BN (F-43m, cubic), sodium-on-boron substitution, charge state +1, 3 unpaired electrons, free-carrier scattering neglected, defect concentration 1 × 10²⁰ cm⁻³ by HSE06 (partly with r²SCAN force constants) + T-matrix and Boltzmann transport (remark: the same calculation in r2SCAN missed its lab check on dopants that give free carriers; leaves out scattering by the defect's spin or reorientation; from a small supercell, whose images affect the defect strongly) -> LTC at 300 K with the defect modelled solely by its mass difference ΔM 667 W m-1 K-1
bixbyite In2O3, zinc at an interstitial site, 1×10²⁰ cm⁻³ of defects in the +2 charge state, neglecting phonon-carrier scattering by HSE06 (partly with r²SCAN force constants) + T-matrix and Boltzmann transport (remark: the same calculation in r2SCAN missed its lab check on dopants that give free carriers; the defect's scattering is probably a little low) -> lattice thermal conductivity κL at 300 K for a boundary mean free path of 20 nm 3.06 W m-1 K-1, lattice thermal conductivity κL at 300 K for a boundary mean free path of 100 nm 4.44 W m-1 K-1, lattice thermal conductivity κL at 300 K for a boundary mean free path of 1000 nm 6.92 W m-1 K-1
4H-SiC, lithium-on-silicon substitution, 4H, Si(k) site, q = -3, defect concentration 1×10²⁰ cm⁻³, free-carrier scattering neglected, directionally averaged by HSE06 (partly with r²SCAN force constants) + T-matrix and Boltzmann transport (remark: the same calculation in r2SCAN missed its lab check on dopants that give free carriers; the defect's scattering is probably a little low) -> phonon thermal conductivity at 300 K with defect-induced force-constant changes but no mass difference 255 W m-1 K-1
zincblende InP, tellurium-on-phosphorus substitution, 1×10²⁰ cm⁻³ of defects in the +1 charge state, neglecting phonon-carrier scattering by HSE06 (partly with r²SCAN force constants) + T-matrix and Boltzmann transport (remark: the same calculation in r2SCAN missed its lab check on dopants that give free carriers; the defect's scattering is probably a little low) -> phonon thermal conductivity at 300 K with defect-induced force-constant changes but no mass difference 40.3 W m-1 K-1
MgO (Fm-3m), vacancy on Mg's site, charge -2, no free-carrier scattering, 1e20 defects/cm³ by HSE06 (partly with r²SCAN force constants) + T-matrix and Boltzmann transport (remark: the same calculation in r2SCAN missed its lab check on dopants that give free carriers; the defect's scattering is probably a little low; the change in the bonds probably reaches beyond the atoms calculated; a lower structure may have been missed; this charge state may not be the stable one) -> lattice thermal conductivity κL at 300 K for a boundary mean free path of 20 nm 16.4 W m-1 K-1, lattice thermal conductivity κL at 300 K for a boundary mean free path of 100 nm 25.5 W m-1 K-1, lattice thermal conductivity κL at 300 K for a boundary mean free path of 1000 nm 34.4 W m-1 K-1
C (Fd-3m), interstitial B, charge +1, no free-carrier scattering, 1e20 defects/cm³ by r²SCAN + T-matrix and Boltzmann transport (remark: this method missed its lab check on dopants that give free carriers) -> lattice thermal conductivity κL at 300 K for a boundary mean free path of 20 nm 59.7 W m-1 K-1, lattice thermal conductivity κL at 300 K for a boundary mean free path of 100 nm 149 W m-1 K-1, lattice thermal conductivity κL at 300 K for a boundary mean free path of 1000 nm 265 W m-1 K-1
α-Al2O3 (R-3c, rhombohedral), tin-on-aluminum substitution, direction-averaged, q = +1, n_def = 1e20 cm⁻³, carrier-phonon scattering not included by PBEsol (partly with r²SCAN force constants) + T-matrix and Boltzmann transport (remark: the same calculation in r2SCAN missed its lab check on dopants that give free carriers; the defect's scattering is probably a little low) -> lattice thermal conductivity κL at 300 K for a boundary mean free path of 20 nm 10.7 W m-1 K-1, lattice thermal conductivity κL at 300 K for a boundary mean free path of 100 nm 16.2 W m-1 K-1, lattice thermal conductivity κL at 300 K for a boundary mean free path of 1000 nm 22.9 W m-1 K-1
zinc-blende GaAs (F-43m), I on As's site, charge +2, no free-carrier scattering, 1e20 defects/cm³ by HSE06 (partly with r²SCAN force constants) + T-matrix and Boltzmann transport (remark: the same calculation in r2SCAN missed its lab check on dopants that give free carriers; the defect's scattering is probably a little low) -> phonon thermal conductivity at 300 K with defect-induced force-constant changes but no mass difference 27.5 W m-1 K-1
cubic GaP, gallium monovacancy (V_Ga), q = -3, no scattering by free electrons or holes by HSE06 (partly with r²SCAN force constants) + T-matrix and Boltzmann transport (remark: the same calculation in r2SCAN missed its lab check on dopants that give free carriers; the defect's scattering is probably a little low; the change in the bonds probably reaches beyond the atoms calculated; from a small supercell, whose images affect the defect strongly; a lower structure may have been missed; this charge state may not be the stable one) -> κph (T = 300 K, n_def = 1 × 10¹⁷ cm⁻³) 113 W m-1 K-1, lattice thermal conductivity at 300 K for a defect concentration of 1 × 10¹⁸ cm⁻³ 108 W m-1 K-1, κ_lat(300 K) at a defect concentration of 1×10¹⁹ cm⁻³ 77.8 W m-1 K-1, lattice thermal conductivity at 300 K for a defect concentration of 1 × 10²⁰ cm⁻³ 32.9 W m-1 K-1, kL (300 K, defect conc. 1e21 cm⁻³) 11.6 W m-1 K-1
wurtzite AlN (P63mc), Pt on Al's site, charge -3, Pt relaxed off the site, no free-carrier scattering, 1e20 defects/cm³, averaged over directions by PBEsol (partly with r²SCAN force constants) + T-matrix and Boltzmann transport (remark: the same calculation in r2SCAN missed its lab check on dopants that give free carriers; the defect's scattering is probably a little low) -> lattice thermal conductivity κL at 300 K for a boundary mean free path of 20 nm 23.0 W m-1 K-1, lattice thermal conductivity κL at 300 K for a boundary mean free path of 100 nm 40.4 W m-1 K-1, lattice thermal conductivity κL at 300 K for a boundary mean free path of 1000 nm 53.6 W m-1 K-1
wurtzite ZnO, scandium-on-zinc substitution, direction-averaged, q = +1, n_def = 1e20 cm⁻³, carrier-phonon scattering not included by PBEsol (partly with r²SCAN force constants) + T-matrix and Boltzmann transport (remark: the same calculation in r2SCAN missed its lab check on dopants that give free carriers) -> LTC at 300 K with the defect modelled solely by its mass difference ΔM 45.1 W m-1 K-1
diamond cubic Si (Fd-3m, cubic), substitutional tantalum impurity, charge-neutral, 1 unpaired spin by r²SCAN + T-matrix and Boltzmann transport (remark: this method missed its lab check; leaves out scattering by the defect's spin or reorientation; rough, as it's largely extrapolated to long waves; rough, as its electronic state depends on the k-points; sensitive to a small gap between the defect's levels) -> kL (300 K, defect conc. 1e21 cm⁻³) 13.9 W m-1 K-1
ZnInGaO4 (R3m), Na on Ga's site, ordered model, charge -2, no free-carrier scattering, 1e20 defects/cm³, averaged over directions by r²SCAN + T-matrix and Boltzmann transport (remark: this method missed its lab check on dopants that give free carriers; the defect's scattering is probably a little low; the real, disordered material conducts heat much less well) -> phonon thermal conductivity at 300 K with defect-induced force-constant changes but no mass difference 20.5 W m-1 K-1
Ge-I, substitutional tin impurity, with 1 × 10²⁰ cm⁻³ of charge-neutral defects by HSE06 (partly with r²SCAN force constants) + T-matrix and Boltzmann transport (remark: the same calculation in r2SCAN missed its lab check) -> LTC at 300 K with the defect modelled solely by its mass difference ΔM 58.4 W m-1 K-1, phonon thermal conductivity at 300 K with defect-induced force-constant changes but no mass difference 62.0 W m-1 K-1
zincblende GeSi, indium-on-silicon substitution, ordered cell, defect charge -1, defect density 1e20 cm⁻³, scattering by free carriers not included by HSE06 (partly with r²SCAN force constants) + T-matrix and Boltzmann transport (remark: the same calculation in r2SCAN missed its lab check on dopants that give free carriers; the real, disordered material conducts heat much less well) -> lattice thermal conductivity κL at 300 K for a boundary mean free path of 20 nm 8.19 W m-1 K-1, lattice thermal conductivity κL at 300 K for a boundary mean free path of 100 nm 16.8 W m-1 K-1, lattice thermal conductivity κL at 300 K for a boundary mean free path of 1000 nm 28.8 W m-1 K-1
zincblende AlP (F-43m, cubic), tin-on-aluminum substitution, 1×10²⁰ cm⁻³ of defects in the +1 charge state, neglecting phonon-carrier scattering by PBEsol (partly with r²SCAN force constants) + T-matrix and Boltzmann transport (remark: the same calculation in r2SCAN missed its lab check on dopants that give free carriers; the defect's scattering is probably a little low) -> phonon thermal conductivity at 300 K with defect-induced force-constant changes but no mass difference 77.4 W m-1 K-1
wurtzite GaN, ruthenium-on-gallium substitution, direction-averaged, q = +1, n_def = 1e20 cm⁻³, carrier-phonon scattering not included by r²SCAN + T-matrix and Boltzmann transport (remark: this method missed its lab check on dopants that give free carriers; the defect's scattering is probably a little low) -> lattice thermal conductivity κL at 300 K for a boundary mean free path of 20 nm 17.2 W m-1 K-1, lattice thermal conductivity κL at 300 K for a boundary mean free path of 100 nm 39.3 W m-1 K-1, lattice thermal conductivity κL at 300 K for a boundary mean free path of 1000 nm 78.9 W m-1 K-1
alpha-Ga2O3 (R-3c, rhombohedral), titanium-on-gallium substitution, direction-averaged, q = +1, n_def = 1e20 cm⁻³, carrier-phonon scattering not included by PBEsol (partly with r²SCAN force constants) + T-matrix and Boltzmann transport (remark: the same calculation in r2SCAN missed its lab check on dopants that give free carriers) -> LTC at 300 K with the defect modelled solely by its mass difference ΔM 15.1 W m-1 K-1
cubic AlAs, oxygen at an interstitial site, 1×10²⁰ cm⁻³ of defects in the -2 charge state, neglecting phonon-carrier scattering by HSE06 (partly with r²SCAN force constants) + T-matrix and Boltzmann transport (remark: the same calculation in r2SCAN missed its lab check on dopants that give free carriers; the defect's scattering is probably a little low) -> κL (300 K, massless defect, IFC perturbation only) 34.9 W m-1 K-1